Calculated properties

DFT (LDA) run on rutile TiO2 with 2 V for Ti and 2 N for O in 8 formula units, lowest arrangement found, stress-free, space group P1, the ideal rutile cell's axes a ≤ b (remark: not checked against measurements; undoped rutile TiO2 comes out much too soft; includes local shifts around the defects) finished: avg. Ti polar shift ∥ a = 0.002 angstrom, avg. Ti polar shift ∥ b = 0.013 angstrom, mean polar off-centring of titanium along the c axis = 0.134 angstrom
r2SCAN+rVV10 run on Sr2TiO4 (Ruddlesden-Popper), (001) film at +3% biaxial strain, space group Fmm2, the ideal Ruddlesden-Popper cell's axes a ≤ b (remark: not checked against measurements; functionals give different space groups) finished: avg. Ti polar shift ∥ a = 0.081 angstrom, avg. Ti polar shift ∥ b = 0.081 angstrom, mean polar off-centring of titanium along the c axis = 0.000 angstrom
DFT-PBEsol run on anatase TiO2 with 1 Ti replaced by Hf in a supercell of 8 formula units, (101) film at -2% biaxial strain, space group Cm, the ideal anatase cell's axes (remark: not checked against measurements; includes local shifts around the defects) finished: avg. Ti polar shift ∥ a = 0.022 angstrom, avg. Ti polar shift ∥ b = 0.000 angstrom, mean polar off-centring of titanium along the c axis = 0.001 angstrom
r2SCAN+rVV10 run on rutile TiO2 with 1 Ti replaced by Ga and 1 interstitial hydrogen in a supercell of 8 formula units, lowest arrangement found, stress-free, space group P1, the ideal rutile cell's axes a ≤ b (remark: not checked against measurements; undoped rutile TiO2 comes out much too soft; includes local shifts around the defects) finished: avg. Ti polar shift ∥ a = 0.043 angstrom, avg. Ti polar shift ∥ b = 0.009 angstrom, mean polar off-centring of titanium along the c axis = 0.051 angstrom
r2SCAN+rVV10 run on coherent rutile TiO2/HfO2 multilayer with periodic (110) stacking, 3 and 1 cation planes in turn, stress-free, space group Pm, the ideal rutile cell's axes a ≤ b (remark: not checked against measurements; the rutile cell can't hold a distortion that may lower it; undoped rutile TiO2 comes out much too soft) finished: avg. Ti polar shift ∥ a = 0.035 angstrom, avg. Ti polar shift ∥ b = 0.035 angstrom, mean polar off-centring of titanium along the c axis = 0.016 angstrom
DFT-PBEsol run on (Al, F) co-doped rutile TiO2 with 2 Al replacing Ti and 2 F replacing O in 8 formula units, lowest arrangement found, stress-free, space group Cm, the ideal rutile cell's axes a ≤ b (remark: not checked against measurements; undoped rutile TiO2 comes out much too soft; includes local shifts around the defects) finished: avg. Ti polar shift ∥ a = 0.004 angstrom, avg. Ti polar shift ∥ b = 0.004 angstrom, mean polar off-centring of titanium along the c axis = 0.041 angstrom, P_ion (formal charges) = 5.7 μC/cm²
r2SCAN+rVV10 run on perovskite SrTiO3 with 1 Ce for Ti in 4 formula units, stress-free, space group P1, pseudocubic axes a ≤ b ≤ c (remark: not checked against measurements; omits the quantum motion that keeps real SrTiO3 non-polar; includes local shifts around the defects) finished: avg. Ti polar shift ∥ a = 0.075 angstrom, avg. Ti polar shift ∥ b = 0.070 angstrom, mean polar off-centring of titanium along the c axis = 0.147 angstrom
DFT-PBEsol run on Ruddlesden-Popper Sr3Ti2O7 with 2 La for Sr and 2 Na for Sr in 2 formula units, lowest arrangement found, stress-free, space group Cc, the ideal Ruddlesden-Popper cell's axes a ≤ b (remark: not checked against measurements; includes local shifts around the defects) finished: avg. Ti polar shift ∥ a = 0.007 angstrom, avg. Ti polar shift ∥ b = 0.007 angstrom, mean polar off-centring of titanium along the c axis = 0.101 angstrom